DFT results

Calculations on N at the O position neighboring Ga at the Si position in α-quartz SiO$_{2}$ (charge -1, spin 1/2, about C1 symmetry, nucleus: O with 1 Si at 1.57 Å and 1 Ga at 1.81 Å, 2.96 Å from the atom with the most spin) with DD-PBE0 on HSE06 geometries yield an isotropic hyperfine parameter a for ¹⁷O of -6.66 MHz, a uniaxial hyperfine constant b of the oxygen-17 nucleus (A∥ = a + 2b) of -1.93 MHz, a C$_{Q}$(¹⁷O) of -4.61 MHz and a local spin population from Voronoi analysis of 0.010 electrons. Calculations on Ru at the Hf position in monoclinic HfO$_{2}$ in P2$_{1}$/c, #14 (charge 0, spin 1, about C1 symmetry, nucleus: O with 3 Hf at 2.15 to 2.28 Å and 1 Ru at 2.19 Å, 2.19 Å from the atom with the most spin) with HSE yield an isotropic hyperfine parameter a for ¹⁷O of -4.80 MHz, a uniaxial hyperfine constant b of the oxygen-17 nucleus (A∥ = a + 2b) of -2.03 MHz, a C$_{Q}$(¹⁷O) of -2.79 MHz, a η$_{EFG}$ of 0.26, a local spin population from Voronoi analysis of 0.025 electrons and a PAW-sphere s spin population of the atom of 0.001 electrons.